First-principles data

[r2SCAN] Sr4SiGe3 (Pmm2), Zn substituting for Ge (site 3 of 3), 1 in 12: ΔE_sub = 0.8 eV
[optPBE-vdW] Co11NiZn4C2 (I4mm): calculated band-gap energy = 0.0 eV
[r2SCAN+SOC] YRh2Zn4 (P42/mnm), (100) surface, 11.0 Å film (remark: doubtful: it includes the strain energy of another functional's geometry): specific surface energy = 1.6 J/m²
[r2SCAN] palladium indium antimonide (Pd14InSb) (P4/mmm, no. 123), neutral antisite In on the Pd sublattice (site 4 of 5), 32-atom host supercell, chemical potentials taken from the elemental phases: defect formation energy = -2.0 eV
[HSEsol] Ti2Nb3N5 (I4/mmm), (110) surface, 6.5 Å film: density of states within about 0.2 eV of the Fermi energy = 0.404 states/eV per atom
[r2SCAN+rVV10] manganese platinum oxide (MnPt3O8) (R-3m, no. 166) (remark: not the ground state): a-axis lattice constant = 6.108 angstrom, lattice parameter c = 12.78 angstrom, mass density = 9.267 g/cm3, ⟨d_NN⟩ = 1.965 angstrom, mean interlayer distance = 4.260 angstrom
[PBEsol] Ca2PdCuAl4 (Amm2) (remark: without LO-TO splitting): highest phonon wavenumber at q = 0 (without LO–TO splitting) = 326 cm^-1
[PBEsol] Ni5CuAl4 (P4/mmm), (110) surface, 6.1 Å film: E_vac − E_F = 4.8 eV
[optB88-vdW] calcium cobalt nickel oxide (Ca2CoNiO2) (I-42m, no. 121): magnetization M = 0.2 μ_B/atom
[r2SCAN] SrMgZn2 intermetallic (R-3m, no. 166), (11-20) face, 4.6 Å thick film: density of states within about 0.2 eV of the Fermi energy = 0.901 states/eV per atom
[r2SCAN] SrCaLa2Ag2Te6 (Pm): mean atomic volume = 33 Å³ per atom
[r2SCAN] TlSe-type In0.5Ga0.5Te, In-site Zn, x_Zn = 25% (remark: doubtful: the cell's symmetry or starting geometry may have kept it from a lower structure): a-axis lattice constant = 8.332 angstrom, lattice parameter c = 6.812 angstrom, average nearest-neighbor distance at the 10-coordinate dopant site = 3.470 angstrom, ΔV/V (per-atom volumes) = -4.435 %
[PBEsol] PtSn2 intermetallic (P21/c, no. 14), (010) face, 6.6 Å thick film: density of states within about 0.2 eV of the Fermi energy = 0.486 states/eV per atom
[r2SCAN] La2PtPd5 intermetallic (Pbam, no. 55), Pt-site Zn, 1 out of 4 (remark: doubtful: it includes the strain energy of another functional's geometry): ΔE_sub = 0.6 eV
[PBEsol] La3Pt2Zn4 intermetallic (C2/m, no. 12), neutral interstitial O atom, 27-atom host supercell, chemical potentials taken from the elemental phases: defect formation energy = -3.9 eV
[r2SCAN+D3(BJ)] beta-gallium monoselenide (P63/mmc, no. 194), Ga-site vanadium, 1 out of 16: net spin magnetisation per cell = 2 Bohr magnetons, highest spin magnetic moment among all atomic sites = 1.921 Bohr magnetons